At the revTPSS level, As(Mo) in molybdenum diphosphide (MoP2) in Cmc2_1 (with 25% arsenic) shows a density of states within about 0.4 eV of the Fermi energy of 0.276 states/eV per atom. According to HSE06, neutral V(Pt) (next to 10 Pt and 2 Sc) in ScPt7 in Fm-3m (supercell of 32 atoms) has a density of states within about 0.4 eV of the Fermi energy of 0.702 states/eV per atom. At the HSE03 level, a neutral O interstitial in Cs2KCdF6 in C2/m (30-atom cell) shows a density of states within about 0.4 eV of the Fermi energy of 0.490 states/eV per atom. According to r2SCAN, HfIrSb in P-42m has a density of states within about 0.4 eV of the Fermi energy of 0.245 states/eV per atom, a polycrystalline shear modulus in the Voigt-Reuss-Hill approximation of 69.34 GPa, a VRH-averaged elastic modulus E of 181.1 GPa, an elastic modulus C11 of 258.3 GPa, an elastic modulus C12 of 106.1 GPa and an elastic modulus C13 of 106.0 GPa. According to PBEsol, Zr4PtCu in P2/m has a density of states within about 0.4 eV of the Fermi energy of 0.737 states/eV per atom. At the BLYP level, La3Ga4 in Immm shows a density of states within about 0.4 eV of the Fermi energy of 0.921 states/eV per atom. According to r2SCAN, V2Ga in Fmmm has a density of states within about 0.4 eV of the Fermi energy of 0.866 states/eV per atom. According to HSE06, Ga(Ti) in A15 Ti3Pt (1/24 substitution) has a density of states within about 0.4 eV of the Fermi energy of 0.757 states/eV per atom.